DFT results

* CaZnGa4O8 (F-43m): PET-MAD-S 1.6 (machine-learned potential) volume per atom 11.0 Å³ per atom
* orthorhombic YCo2Ni2Sn (Cmmm, no. 65): r2SCAN volume per atom 15.6 Å³ per atom